Calculated properties

Calculations on KNaPb2Br6 in R3 with r²SCAN+rVV10 shifted to the HSE06 gap yield a refractive index at long wavelengths of 2.00, an electronic permittivity of 4.00, a refractive index at 589 nm of 2.10, a birefringence at long wavelengths of 0.010, a birefringence at 589 nm of 0.010 and a Abbe number of 13. With r²SCAN+U shifted to the HSE06 gap, we obtain for Ca2NiCoSi4O12 in C2 a refractive index at long wavelengths of 1.72, an electronic permittivity of 2.97, a refractive index at 589 nm of 1.74, a birefringence at long wavelengths of 0.034, a birefringence at 589 nm of 0.035 and a Abbe number of 63. Calculations on Na2ErSbS4 in P2/m with r²SCAN shifted to the HSE06 gap yield a refractive index at long wavelengths of 2.64, an electronic permittivity of 6.97, a refractive index at 589 nm of 2.93, a birefringence at long wavelengths of 0.265, a birefringence at 589 nm of 0.413 and an onset of direct absorption at 1 per μm of 2.37 eV. With r²SCAN+U shifted to the HSE06 gap, we obtain for Ac2NiOsO8 in P-1 a refractive index at long wavelengths of 2.91, an electronic permittivity of 8.47, a refractive index at 589 nm of 3.18, a birefringence at long wavelengths of 0.580, a birefringence at 589 nm of 1.278 and an onset of direct absorption at 1 per μm of 1.17 eV. With r²SCAN+U shifted to the HSE06 gap, we obtain for KFeHBP2O9 in P-1 a refractive index at long wavelengths of 1.66, an electronic permittivity of 2.76, a refractive index at 589 nm of 1.69, a birefringence at long wavelengths of 0.042, a birefringence at 589 nm of 0.050 and a Abbe number of 32. With r²SCAN shifted to the HSE06 gap, we obtain for YAuSe2 in P-42_1m a refractive index at long wavelengths of 3.06, an electronic permittivity of 9.39, a refractive index at 589 nm of 3.47, a birefringence at long wavelengths of 0.209, a birefringence at 589 nm of 0.174 and an onset of direct absorption at 1 per μm of 1.26 eV. Calculations on Ba3Sr3As4P2 in P-62m with r²SCAN+rVV10 shifted to the HSE06 gap yield a refractive index at long wavelengths of 2.69, an electronic permittivity of 7.24, a refractive index at 589 nm of 3.31, a birefringence at long wavelengths of 0.479, a birefringence at 589 nm of 1.089 and an onset of direct absorption at 1 per μm of 1.70 eV. Calculations on FeTh2S5 in C2/c with r²SCAN shifted to the HSE06 gap yield a refractive index at long wavelengths of 2.67, an electronic permittivity of 7.12, a refractive index at 589 nm of 2.83, a birefringence at long wavelengths of 0.081, a birefringence at 589 nm of 0.109 and an onset of direct absorption at 1 per μm of 2.61 eV. Calculations on CaMg2(SO4)3 in P63/m with r²SCAN shifted to the HSE06 gap yield a refractive index at long wavelengths of 1.58, an electronic permittivity of 2.49, a refractive index at 589 nm of 1.59, a birefringence at long wavelengths of 0.021, a birefringence at 589 nm of 0.022 and a Abbe number of 87. With r²SCAN shifted to the HSE06 gap, we obtain for AgScS2 in R3m a refractive index at long wavelengths of 2.69, an electronic permittivity of 7.23, a refractive index at 589 nm of 2.92, a birefringence at long wavelengths of 0.004, a birefringence at 589 nm of 0.016 and an onset of direct absorption at 1 per μm of 3.11 eV. With r²SCAN+rVV10 shifted to the HSE06 gap, we obtain for C8H5F in P2_1/c a refractive index at long wavelengths of 1.81, an electronic permittivity of 3.26, a refractive index at 589 nm of 1.87, a birefringence at long wavelengths of 0.437, a birefringence at 589 nm of 0.501 and a Abbe number of 17. With r²SCAN+U shifted to the HSE06 gap, we obtain for CaLa2VO6 in R-3 a refractive index at long wavelengths of 2.12, an electronic permittivity of 4.49, a refractive index at 589 nm of 2.19, a birefringence at long wavelengths of 0.033, a birefringence at 589 nm of 0.020 and a Abbe number of 16.